Computed values

According to rVV10, TaMn2S6 [C2/m] (remark: doubtful: the k-mesh, or the interpolation on it, may be too coarse) has a net spin moment of 0.58 μ_B/atom.

According to r2SCAN, TiCo4Ni [F-43m] (remark: doubtful) has a net spin moment of 1.05 μ_B/atom.

According to HSE06, the (100) surface of FeCoPt2 [I4/mmm] (7.5 Å film) has a net spin moment of 1.61 μ_B/atom.

At the r2SCAN level, the (100) surface plane of VMn2Al5 [I4/mmm] (9.5 Å thick) (remark: doubtful) shows a net spin moment of 0.75 μ_B/atom.